Q: What does DFT-HSE06 give for ZnInAlS4 [I-4]?
A: The calculated band gap is 3.34 eV.

Q: What does DFT-r2SCAN give for Fe15Mn2Sm2 [R-3m] (remark: 4f levels left out)?
A: The calculated band gap is 0.00 eV.

Task: estimate the DFT-HSE06 result for Sm2Se2S [Cmcm] (remark: 4f levels left out).
Answer: calculated band gap 1.13 eV

Task: estimate the DFT-r2SCAN result for MgSi16O32 [P2/m].
Answer: calculated band gap 2.82 eV

Q: What does DFT-r2SCAN give for Fe2CaSi2 [I4/mmm]?
A: The calculated band gap is 0.00 eV.

Q: What does DFT-HSE06 give for Ca3Al2O6 (tricalcium aluminate) [P1]?
A: The calculated band gap is 5.06 eV.

Q: What does DFT-HSE06 give for AlZnSbS [R3m]?
A: The calculated band gap is 0.66 eV.

Q: What does DFT-HSE06 give for Ba3La4O9 [R3]?
A: The calculated band gap is 4.37 eV.

Q: What does G0W0 with spin-orbit coupling give for Ga2Te3 (digallium tritelluride) [Cc]?
A: The calculated band gap is 1.43 eV.
Experimentally, Ga2Te3 (F-43m) has a band gap of 1.1 eV (298 K).

Q: What does DFT-HSE06 give for Na2MnSe2 [Ibam]?
A: The calculated band gap is 2.93 eV.

Q: What does r2SCAN+rVV10 give for Ga2Cs4Se5 [P-1]?
A: The calculated band gap is 2.68 eV.

Task: estimate the r2SCAN+rVV10 result for Tl2AsF5 [Cm].
Answer: calculated band gap 3.93 eV

Q: What does DFT-HSE06 give for YCsSe2 [R-3m]?
A: The calculated band gap is 2.63 eV.

Q: What does DFT-HSE06 give for In4GeSb2Te [I-42m]?
A: The calculated band gap is 0.38 eV.

Task: estimate the HSE06+D3 result for W2Ba2N5 [P2_1/c].
Answer: calculated band gap 0.00 eV

Task: estimate the DFT-r2SCAN result for RuAu4SrBa8O16 [Cm].
Answer: calculated band gap 0.59 eV

Task: estimate the DFT-HSE06 result for MoDySr2O6 [P2_1/c] (remark: 4f levels left out).
Answer: calculated band gap 1.18 eV

Q: What does DFT-HSE06 give for rock-salt yttrium mononitride?
A: The calculated band gap is 1.09 eV.
Measurements on it find a band gap of 1.5 eV.

Task: estimate the DFT-HSE06 result for CuGd2KSe4 [Cmcm].
Answer: calculated band gap 1.66 eV

Task: estimate the DFT-HSE06 result for Sn2Na2Se3 [P2_1/c].
Answer: calculated band gap 1.77 eV

Q: What does GW (G0W0@r2SCAN) give for Zn5TeSe4 [I-4m2] (start: r²SCAN)?
A: The calculated band gap is 2.36 eV.

Q: What does DFT-HSE06 give for NiCd7Hg8O16 [C2/m]?
A: The calculated band gap is 1.94 eV.

Task: estimate the DFT-HSE06 result for WSi35C36 [P3m1].
Answer: calculated band gap 1.65 eV

Q: What does DFT-HSE06 give for VNb12Bi3O36 [P1]?
A: The calculated band gap is 3.18 eV.

Task: estimate the DFT-HSE06 result for Y2CaTe4 [P2/m].
Answer: calculated band gap 1.23 eV

Q: What does an optimally tuned hybrid with spin-orbit coupling give for Y2Si4CN6 [P2_1/c]?
A: The calculated band gap is 4.81 eV.

Q: What does DFT-HSE06 give for GaSc3O [Pm-3m]?
A: The calculated band gap is 0.00 eV.

Q: What does r2SCANh give for Cu16AsP15N32 [I-4]?
A: The calculated band gap is 3.00 eV.

Task: estimate the r2SCANh result for WSn7Ag16Te8S16 [Fmm2].
Answer: calculated band gap 0.77 eV

Q: What does DFT-r2SCAN give for TiZr6Y17O36 [P1]?
A: The calculated band gap is 0.66 eV.

Q: What does DFT-HSE06 give for PdZrF6 [R-3]?
A: The calculated band gap is 4.36 eV.

Task: estimate the DFT-r2SCAN result for Ag16Cu8RuO32P7 [P1].
Answer: calculated band gap 0.37 eV